Simulation summary

Within HSE, zinc at the aluminum position (Zn_Al) (site 1 of 5) in trigonal Al10MoW in P312 (1-in-30 replacement) is found to have a D(E) averaged from about 0.4 eV below to about 0.4 eV above EF of 0.137 states/eV per atom.

hexagonal CuGaZr in P-6m2 was studied in r²SCAN, where its D(E) averaged from about 0.4 eV below to about 0.4 eV above EF equals 0.401 states/eV per atom.

Within r²SCAN, arsenic at the tellurium position (As_Te) (next to 3 Cu and 1 Ga) in trigonal copper gallium ditelluride in P3m1 (1-in-18 replacement) (remark: doubtful: the average over energy may be far from the value at the Fermi level itself, and can even change the other way) is found to have a D(E) averaged from about 0.4 eV below to about 0.4 eV above EF of 0.203 states/eV per atom.

Within LDA, a neutral Cu interstitial in Pt2S2SeTe in Cm (36-atom cell) is found to have a D(E) averaged from about 0.4 eV below to about 0.4 eV above EF of 0.304 states/eV per atom.

Within HSE12s, As substituting for N in Ti3GeN2 in P63/mmc (1 in 16) is found to have a D(E) averaged from about 0.4 eV below to about 0.4 eV above EF of 0.378 states/eV per atom.

A neutral Sb vacancy in AgCu2SbTe4 in I-42m (40-atom cell) was studied in HSE, where its D(E) averaged from about 0.4 eV below to about 0.4 eV above EF equals 0.328 states/eV per atom.

Within GGA-PBEsol, monoclinic La2Ni2Sn in P2/m is found to have a D(E) averaged from about 0.4 eV below to about 0.4 eV above EF of 0.745 states/eV per atom.

Within r²SCAN, lead at the gallium position (Pb_Ga) in tetragonal CaGaSiZn2 in I-4m2 (1-in-5 replacement) is found to have a D(E) averaged from about 0.4 eV below to about 0.4 eV above EF of 0.244 states/eV per atom.

Within r2SCAN-L, tetragonal As3Pd4Sr2 in I-4m2 is found to have a D(E) averaged from about 0.4 eV below to about 0.4 eV above EF of 0.422 states/eV per atom.

Within r2SCAN+rVV10, Ti3MoCo2SiGe2 in Pm is found to have a D(E) averaged from about 0.4 eV below to about 0.4 eV above EF of 0.552 states/eV per atom.

Within N12, mercury at the indium position (Hg_In) (6-fold site) in rhombohedral In4MgS8Sn in R3m (1-in-8 replacement) is found to have a D(E) averaged from about 0.4 eV below to about 0.4 eV above EF of 0.153 states/eV per atom.

Iron at the aluminum position (Fe_Al) (5-fold site) in orthorhombic Al3CuGa4La2 in C222 (1-in-9 replacement) was studied in HSE, where its D(E) averaged from about 0.4 eV below to about 0.4 eV above EF equals 0.225 states/eV per atom, its spin polarization P close to the Fermi level equals -1.12 %, its total spin moment ms of the cell equals 2.792 μ_B and its maximum spin magnetic moment on a single atom equals 2.896 μ_B.